Calculated properties

r2SCAN meta-GGA gives BaSrCu₂As₄ [Amm2, orthorhombic] a shear modulus G of 30.2 GPa, an E-modulus of 78.4 GPa, a Poisson's ratio σ of 0.30, a crystal density of 6.14 g/cm^3, a bulk modulus of elasticity of 65.0 GPa and an A^U of 0.60.
r2SCAN meta-GGA gives BaBi₂O₅ [Cmcm, orthorhombic] a shear modulus G of 26.3 GPa, an E-modulus of 72.5 GPa, a Poisson's ratio σ of 0.38, a crystal density of 7.46 g/cm^3, a bulk modulus of elasticity of 97.4 GPa and an A^U of 1.4.
Experimentally, YI3 (R-3) has a density of 4.62 g/cm³ (trigonal). r²SCAN+rVV10 gives YI₃ [R3̄, rhombohedral] a shear modulus G of 7.4 GPa, an E-modulus of 18.5 GPa, a Poisson's ratio σ of 0.24, a crystal density of 4.62 g/cm^3, a bulk modulus of elasticity of 11.8 GPa and an A^U of 0.52.
r2SCAN meta-GGA gives ScTi₂Fe₃ [P4/mmm, tetragonal] a shear modulus G of 35.7 GPa, an E-modulus of 94.5 GPa, a Poisson's ratio σ of 0.32, a crystal density of 5.80 g/cm^3, a bulk modulus of elasticity of 89.2 GPa and an A^U of 0.13.
In the lab, RbHf2(PO4)3 (R-3c) shows a density of 4.62 g/cm³ (single crystal, X-ray density, X-ray diffraction). r2SCAN meta-GGA predicts that NASICON-type RbHf₂(PO₄)₃ has a shear modulus G of 55.1 GPa, an E-modulus of 145 GPa, a Poisson's ratio σ of 0.31, a crystal density of 4.57 g/cm^3, a bulk modulus of elasticity of 126 GPa and an A^U of 0.97.
r2SCAN meta-GGA gives Ca₂MgPt₃Al₄ [P4̄m2, tetragonal] a shear modulus G of 23.1 GPa, an E-modulus of 64.1 GPa, a Poisson's ratio σ of 0.39, a crystal density of 6.87 g/cm^3, a bulk modulus of elasticity of 92.7 GPa and an A^U of 3.6.
r²SCAN+rVV10 predicts that C₉H₇I₂Mo [P1̄, triclinic] has a shear modulus G of 6.4 GPa, an E-modulus of 16.2 GPa, a Poisson's ratio σ of 0.26, a crystal density of 3.11 g/cm^3, a bulk modulus of elasticity of 10.7 GPa and an A^U of 1.7.
r2SCAN meta-GGA predicts that LaGaV₂O₈ [P3̄m1, trigonal] has a shear modulus G of 34.4 GPa, an E-modulus of 93.7 GPa, a Poisson's ratio σ of 0.36, a crystal density of 4.30 g/cm^3, a bulk modulus of elasticity of 114 GPa and an A^U of 1.2.
r2SCAN meta-GGA predicts that MnCo₃N [Pm3̄m, cubic] has a shear modulus G of 121 GPa, an E-modulus of 306 GPa, a Poisson's ratio σ of 0.27, a crystal density of 7.76 g/cm^3, a bulk modulus of elasticity of 219 GPa and an A^U of 0.11.
r2SCAN meta-GGA predicts that CaPdSn [P6̄2m, hexagonal] has a shear modulus G of 31.2 GPa, an E-modulus of 82.3 GPa, a Poisson's ratio σ of 0.32, a crystal density of 6.57 g/cm^3, a bulk modulus of elasticity of 75.0 GPa and an A^U of 0.10.
r2SCAN meta-GGA predicts that HfTiFe₄ [F4̄3m, cubic] has a shear modulus G of 93.1 GPa, an E-modulus of 232 GPa, a Poisson's ratio σ of 0.24, a crystal density of 8.96 g/cm^3, a bulk modulus of elasticity of 151 GPa and an A^U of 0.15.
r2SCAN meta-GGA predicts that AgPN2 [I-42d] has a shear modulus G of 88.5 GPa, an E-modulus of 231 GPa, a Poisson's ratio σ of 0.31, a crystal density of 6.28 g/cm^3, a bulk modulus of elasticity of 198 GPa and an A^U of 0.37.